formula  symmetry  method  r2SCAN electronic specific heat coefficient γ, including any spin-orbit correction [mJ/(mol K²)]  anisotropic Eliashberg Tc with the r2SCAN functional (incl. SOC correction, if any) [K]  electron-phonon coupling strength  isotropic Eliashberg Tc (r2SCAN, SOC-corrected where applicable) [K]  λ × mean-squared phonon energy from r2SCAN (SOC correction included, if any) [meV²]  α²F-weighted log-average phonon energy from r2SCAN, including any correction for SOC [meV]
Sc5AsTe5  C2/m, No. 12  Eliashberg theory (on r2SCAN's linear response, with PBEsol's spin-orbit correction)  13.73  0.0  0.24  0.0  89  15.8